formula, space group, system, functional, remark, result
low-density amorphous InGaZnO4 (5.24 g/cm³), -, "O atom (neighbours Ga at 1.90 Å (which has 4 O), Ga at 1.96 Å (3 O), Ga at 1.99 Å (4 O); 2.03 Å from the defect) at an O vacancy (charge 0; the missing O was bonded to 2 Ga and 1 Zn; nearest metals Ga at 1.7 Å, Ga at 1.8 Å, Zn at 1.9 Å, Zn at 2.9 Å and Zn at 3.6 Å), spectral broadening 1 eV, measured ZnO peak used as the energy calibration standard", r2SCAN with half a core hole, not checked against measurements; a learned potential made the glass, peak cross-section of the O K-edge absorption (1st of 4 peaks) 1.24 Mb; peak cross-section of the O K-edge absorption (2nd of 4 peaks) 1.10 Mb; peak cross-section of the O K-edge absorption (3rd of 4 peaks) 0.44 Mb; peak cross-section of the O K-edge absorption (4th of 4 peaks) 0.48 Mb
gaseous As(OMe)3, -, name: trimethoxyarsine, CCSD(T)//ωB97X-D3(BJ), not checked against measurements, vertical ionization energy 9.72 eV; adiabatic ionization energy 9.02 eV
BF* → B* + F* on B-precovered Mo(321) (23.4 B atoms/nm²), -, slab cell with a surface area of 1.11 nm², harmonic transition-state theory on optB88-vdW//rev-vdW-DF2, the same calculation in rev-vdW-DF2 missed its lab check on clean surfaces' barriers; the layer has a lower arrangement that the search missed, log10 of the forward rate constant in s⁻¹ (200 °C) 1.3; log10 of the forward rate constant in s⁻¹ (300 °C) 3.3; log10 of the forward rate constant in s⁻¹ (400 °C) 4.7
isolated neutral N–Re atom pair, -, "head-on approach along the lowest potential curve found, at the stated c.m. energy", scalar-relativistic CCSD(T), not checked against measurements, distance of closest approach (at 300 eV) 0.662 Å; distance of closest approach (at 1000 eV) 0.4611 Å; distance of closest approach (at 3000 eV) 0.3112 Å
SiO2 on Si0.75Ge0.25(110) pseudomorphic to Si, -, O atom (bonded to 2 Si at 1.63 to 1.67 Å with an angle of 127°; 3.2 Å from the defect's centre; 0.9 Å into the amorphous SiO2 from the interface) at a Si dangling bond (backed by two Si and one Ge) (charge 0; spin moment 1 μB; 0.9 Å into the Si0.75Ge0.25 from the interface) in a stack, r2SCAN ΔSCF on HSE06 geometries, atoms' shifts narrowly missed their lab check; one small model of the interface; the mean of any spin-split line, core-level O 1s binding-energy shift (relative to the mean line inside the amorphous SiO2 without the defect) -1.06 eV
orthorhombic Ba2Bi3, "Immm, #71", r2SCAN-optimized geometry with lattice parameters a < b < c, GGA-PBEsol, "without dispersion, so weakly bound layers or chains may lie too far apart", ballistic conductance per area (across the (001) plane) 0.0786 ×10¹⁵ S/m²; ballistic conductance per area (across the (100) plane) 0.214 ×10¹⁵ S/m²; ballistic conductance per area (across the (010) plane) 0.449 ×10¹⁵ S/m²; ballistic conductance per area (across the (110) plane) 0.310 ×10¹⁵ S/m²; ballistic conductance per area (across the (101) plane) 0.201 ×10¹⁵ S/m²; ballistic conductance per area (across the (011) plane) 0.363 ×10¹⁵ S/m²
isolated neutral Ca–Ga atom pair, -, "head-on approach along the lowest potential curve found, at the stated c.m. energy", scalar-relativistic r2SCAN, not checked against measurements, distance of closest approach (at 1 eV) 2.091 Å; distance of closest approach (at 3 eV) 1.899 Å; distance of closest approach (at 10 eV) 1.591 Å; distance of closest approach (at 30 eV) 1.292 Å; distance of closest approach (at 100 eV) 0.993 Å; distance of closest approach (at 300 eV) 0.736 Å
"hydrogen-passivated (2×1) reconstruction of the silicon (001) surface, outside the reaction site", -, "reaction SiCl2(g) → SiCl2* (addition to dangling bonds; the Si atom bridges the two sites) at the two atoms of one dimer (bare Si and bare Si), in-plane supercell area 2.36 nm²", transition-state theory on HSE06-D3(BJ)//r2SCAN+rVV10 with a ωB97M-V cluster correction, r2SCAN+rVV10 missed its lab check on barriers; a lower path may exist, "log10 of the rate constant of crossing the barrier in s⁻¹ (from the adsorbed state, 400 °C) 4.2; log10 of the rate constant of crossing the barrier in s⁻¹ (from the adsorbed state, 600 °C) 6.1; log10 of the rate constant of crossing the barrier in s⁻¹ (from the adsorbed state, 800 °C) 7.2; log10 of the rate constant of crossing the barrier in s⁻¹ (from the adsorbed state, 1000 °C) 8.0"